Calculated properties

Q: What does HSE give for Sc on Ga's site next to a vacancy of N in wurtzite GaN (P63mc) (charge -1, spin 1, about Cs symmetry, nucleus: Ga with 4 N at 1.92 to 1.95 Å, 5.42 Å from the atom with the most spin, mean of 2 alike) (remark: the ground state is unsure; the isotropic part lacks core polarization)?
A: The principal ⁶⁹Ga hyperfine value (smallest in size) is 34.1 MHz, the principal ⁶⁹Ga hyperfine value (middle in size) is 34.3 MHz and the principal ⁶⁹Ga hyperfine value (largest in size) is 40.1 MHz.